Calculated properties

## α-quartz SiO₂ (P3₂21), defect pair of Zr on the Si site and Al on the Si site, total spin moment of 2 μB in the +1 charge state and 1 μB in the 0 charge state, with a metastable structure in the 0 charge state
r2SCAN meta-GGA results
remark: it has rearranged away from the named sites; the same atoms are lower as another defect; one charge would lose its carrier to a band; this method missed its lab check
E(+1/0) - E_VBM: -0.58 eV
E_CBM - E(+1/0): 7.18 eV

## zinc-blende InP (F-43m), Nb on In's site, in its lowest form at each charge
DD-r²SCAN results
E(+2/+1) - E_VBM: 0.28 eV
linear pressure coefficient of ε(+2/+1) − E_VBM: -20 meV/GPa
pressure coefficient of E_C − ε(+2/+1): 107 meV/GPa

## Ge, substitutional Pd, spin-polarized, total moment 1 μB at charge state -1 and 0 μB at charge state -2
HSE06 hybrid DFT results
remark: the spin is unsure
E(−1/−2) - E_VBM: 0.66 eV
E_CBM - E(−1/−2): 0.14 eV

## zinc-blende GaSb (F-43m), Be on Ga's site
HSE06 + a hydrogenic model with r²SCAN's band mass results
remark: an unsure finite-size correction; spin-orbit coupling matters here, and is left out; not checked against measurements
E(0/−1) - E_VBM: 0.02 eV
E_CBM - E(0/−1): 0.86 eV

## α-GeTe (R3m), O on the Te site
DD-RSH-CAM results
remark: spin-orbit coupling matters here, and is left out; this method missed its lab check
E(0/−3) - E_VBM: 0.21 eV
E_CBM - E(0/−3): 0.32 eV

## cristobalite-like GeSe2 (I-42d), Cd on Ge's site
HSE06 hybrid DFT results
remark: the host's gap may be too narrow
E(0/−2) - E_VBM: 1.13 eV
E_CBM - E(0/−2): 1.31 eV

## Bi₃SbTe₆ (R3̄m), P interstitial, ordered alloy
G0W0@r²SCAN + r²SCAN+rVV10 relaxation energies results
remark: a lower state may be missing; spin-orbit coupling matters here, and is left out; not converged with the cell's size; not checked against measurements
E(+3/+1) - E_VBM: 0.33 eV

## ordered Hf₀.₅Zr₀.₅O₂ (Pc), defect pair of the H interstitial and Mg on the Hf site, total spin moment of 1 μB in the 0 charge state and 0 μB in the -1 charge state, with a metastable structure in the 0 charge state
r2SCAN meta-GGA results
remark: one charge is never the lowest (negative U); the host itself traps this carrier about as well; this method missed its lab check
E(0/−1) - E_VBM: 0.06 eV
E_CBM - E(0/−1): 4.41 eV

## AlN, vanadium on the Al site, most stable configuration of each charge state
HSE06 hybrid DFT results
remark: not checked against measurements
E(+1/0) - E_VBM: 2.30 eV
linear pressure coefficient of ε(+1/0) − E_VBM: 13 meV/GPa
pressure coefficient of E_C − ε(+1/0): 30 meV/GPa

## ZrSiO4 (I41/amd), vanadium (V, which isn't a vacancy) on Si's site
DD-RSH-CAM results
remark: less sure for a partly filled d or f shell; this method missed its lab check
E(+1/0) - E_VBM: 3.51 eV
E_CBM - E(+1/0): 4.48 eV
E(0/−1) - E_VBM: 4.52 eV
E_CBM - E(0/−1): 3.48 eV

## bixbyite Y₂O₃, defect pair of Hf on the Y site and Ca on the Y site, most stable configuration of each charge state
HSE06 hybrid DFT results
remark: not checked against measurements
E(0/−1) - E_VBM: 5.42 eV
linear pressure coefficient of ε(0/-1) − E_VBM: 20 meV/GPa
pressure coefficient of E_C − ε(0/-1): 8 meV/GPa

## stibnite Sb₂S₃ (Pnma), Cd on the Sb site, Wyckoff 4c, CN = 6 (S), d_avg = 2.84 Å
r²SCAN+rVV10 with HSE06 band edges results
remark: this method missed its lab check
E(+1/−1) - E_VBM: 0.47 eV
E_CBM - E(+1/−1): 1.35 eV

## wurtzite BeO (P6₃mc), Ca on the Be site
HSE06 hybrid DFT results
remark: the carriers may be the host's own; the host's gap may be too narrow
E(+1/0) - E_VBM: 0.21 eV
E_CBM - E(+1/0): 9.36 eV
E(0/−2) - E_VBM: 8.88 eV
E_CBM - E(0/−2): 0.68 eV

## BiSbTe3 (P2/m), As on Te's site, an ordered alloy, on the 2n site with 1 Sb + 2 Bi neighbours at a mean 3.04 Å
DD-RSH-CAM + a hydrogenic model with r²SCAN's band mass results
remark: an unsure finite-size correction; spin-orbit coupling matters here, and is left out; this method missed its lab check
E(0/−1) - E_VBM: 0.00 eV
E_CBM - E(0/−1): 0.47 eV

## ferroelectric NbLiO₃, Au on the Nb site
DD-RSH-CAM results
remark: spin-orbit coupling matters here, and is left out; less sure for a partly filled d or f shell
E(0/−2) - E_VBM: 3.01 eV
E_CBM - E(0/−2): 3.18 eV
E(−2/−3) - E_VBM: 3.80 eV
E_CBM - E(−2/−3): 2.40 eV
E(−3/−4) - E_VBM: 4.17 eV
E_CBM - E(−3/−4): 2.02 eV

## single interstitial Au atom in a-Si₂N₂O, most stable site in each amorphous cell, cell-averaged
r2SCAN meta-GGA results
remark: not checked against measurements; a learned potential made the glass
E(+1/−1) - E_VBM: 1.33 eV

## bixbyite In₂O₃, Au on the In site, In site with 6 O ligands, mean bond length 2.18 Å, net spin moment 1 μB when the charge is +1 and 0 μB when it is 0, metastable geometry at charge 0
DD-r²SCAN results
remark: one charge is never the lowest (negative U)
E(+1/0) - E_VBM: 2.01 eV
E_CBM - E(+1/0): 1.51 eV

## Ca on W's site in free-standing monolayer 2H-WS2
rev-vdW-DF2 results
remark: depends on the cell's size; such values missed their lab check
E(+1/0) - E_VBM: -0.10 eV
E_CBM - E(+1/0): 1.97 eV
ε(+1/0) vs. vacuum: -6.03 eV

## rhombohedral perovskite AlLaO₃, Ta on the Al site
HSE06 hybrid DFT results
remark: spin-orbit coupling matters here, and is left out; less sure for a partly filled d or f shell; r2SCAN misplaces the host's 4f levels; the host's gap may be too narrow
E(+2/+1) - E_VBM: 4.66 eV
E_CBM - E(+2/+1): 0.82 eV
E(+1/0) - E_VBM: 5.11 eV
E_CBM - E(+1/0): 0.37 eV

## GaP, defect pair of a Ga-site vacancy and N on the P site, most stable configuration of each charge state
r2SCAN meta-GGA results
remark: not checked against measurements
E(−2/−3) - E_VBM: 0.86 eV
linear pressure coefficient of ε(-2/-3) − E_VBM: -3 meV/GPa
pressure coefficient of E_C − ε(-2/-3): -16 meV/GPa

## ZnGaInO₄ (P2/m), defect pair of a Zn-site vacancy and N on the O site, cation-ordered model, O sublattice site surrounded by 2 Ga + 2 Zn at 1.99 Å on average, spin moment 1 μB at charge +2 and 2 μB at charge +1, higher-energy local minimum at charge +2
r2SCAN meta-GGA results
remark: the same atoms are lower as another defect; this method missed its lab check
E(+2/+1) - E_VBM: 0.33 eV
E_CBM - E(+2/+1): 1.46 eV

## α-Al₂O₃, defect pair of Zr on the Al site and Zr on the Al site, most stable configuration of each charge state
r2SCAN meta-GGA results
remark: the spin is unsure; not checked against measurements
E(+1/0) - E_VBM: 4.79 eV
linear pressure coefficient of ε(+1/0) − E_VBM: 6 meV/GPa
pressure coefficient of E_C − ε(+1/0): 44 meV/GPa

## single interstitial Mo atom in a-ZrSiO₄, most stable site in each amorphous cell, cell-averaged
DD-PBE0 on r²SCAN geometries results
remark: not checked against measurements; a learned potential made the glass
E(+5/+4) - E_VBM: 2.98 eV
E(+4/+3) - E_VBM: 3.13 eV
E(+3/+2) - E_VBM: 3.52 eV
E(+2/+1) - E_VBM: 4.83 eV
E(+1/0) - E_VBM: 5.00 eV

## C-type Sc₂O₃, defect pair of an O-site vacancy and Zr on the Sc site, most stable configuration of each charge state
HSE06 hybrid DFT results
remark: not checked against measurements
E(0/−1) - E_VBM: 5.28 eV
linear pressure coefficient of ε(0/-1) − E_VBM: 13 meV/GPa
pressure coefficient of E_C − ε(0/-1): -5 meV/GPa

## ordered Mg₀.₅Zn₀.₅Se (P4̄m2), Ru on the Mg site, ordered alloy
r²SCAN+rVV10 with HSE06 band edges results
remark: less sure for a partly filled d or f shell; the host's gap may be too narrow
E(+2/+1) - E_VBM: 0.76 eV
E_CBM - E(+2/+1): 2.18 eV
E(+1/0) - E_VBM: 1.21 eV
E_CBM - E(+1/0): 1.73 eV
E(0/−1) - E_VBM: 2.30 eV
E_CBM - E(0/−1): 0.65 eV

## tetragonal TiPbO₃, Be on the Ti site
HSE06 hybrid DFT results
remark: the host's gap is unsure
E(0/−2) - E_VBM: 0.53 eV
E_CBM - E(0/−2): 2.59 eV

## β-Ga₂O₃ (C2/m), defect pair of Si on the Ga site and Mg on the Ga site, most stable configuration of each charge state
HSEsol results
remark: not checked against measurements
E(+1/0) - E_VBM: 0.40 eV
linear pressure coefficient of ε(+1/0) − E_VBM: -7 meV/GPa
pressure coefficient of E_C − ε(+1/0): 51 meV/GPa

## Dy₂O₃ (Ia3̄), Ni interstitial
HSE06 hybrid DFT results
remark: a lower state may be missing; less sure for a partly filled d or f shell; a charge may not be stable; the host's gap may be too narrow; this method missed its lab check
E(+3/+2) - E_VBM: 0.15 eV
E_CBM - E(+3/+2): 5.31 eV

## Si₂CN₄ (Aea2), Ti interstitial
HSE06 hybrid DFT results
remark: a lower state may be missing; less sure for a partly filled d or f shell; a charge may not be stable; the host's gap may be too narrow; this method missed its lab check
E(0/−1) - E_VBM: 3.89 eV
E_CBM - E(0/−1): 1.90 eV
E(−1/−2) - E_VBM: 4.10 eV
E_CBM - E(−1/−2): 1.68 eV

## luzonite Ga₀.₇₅Al₀.₂₅As (P4̄3m), Ti on the Ga site, ordered alloy
G0W0@r²SCAN + r²SCAN relaxation energies results
remark: less sure for a partly filled d or f shell; not converged with the cell's size; not checked against measurements
E(+1/0) - E_VBM: 0.87 eV

## BN (F4̄3m), defect pair of O on the N site and C on the B site, most stable configuration of each charge state
HSE06 hybrid DFT results
remark: not checked against measurements
E(0/−1) - E_VBM: 5.75 eV
linear pressure coefficient of ε(0/-1) − E_VBM: 28 meV/GPa
pressure coefficient of E_C − ε(0/-1): -25 meV/GPa

## m-HfO₂, defect pair of an O-site vacancy and Ba on the Hf site, oxygen site having 3 hafnium neighbours, mean distance 2.08 Å, excess of spin-up over spin-down worth 1 μB at charge +1 and 0 μB at charge 0
DD-r²SCAN results
remark: one charge is never the lowest (negative U)
E(+1/0) - E_VBM: 1.16 eV
E_CBM - E(+1/0): 5.42 eV